Simulation summary

Calculations on RuOCp adsorbed on Ru(0001) with rev-vdW-DF2 yield a net QTAIM charge on the adsorbate of -0.51 e, a ΔΦ (after minus before adsorption) at one adsorbate per 1.02 nm² of -1.02 eV and a highest adsorbate normal-mode frequency (harmonic approximation) of 3155 cm^-1.

Calculations on CO2 adsorbed on Mo(110) precovered with 10.7 O per nm² (1.12 nm² cell) with rev-vdW-DF2 (remark: the layer has a lower arrangement that the search missed) yield a net QTAIM charge on the adsorbate of -0.92 e, a Δφ on adsorption of 0.45 eV and a highest adsorbate normal-mode frequency (harmonic approximation) of 1621 cm^-1.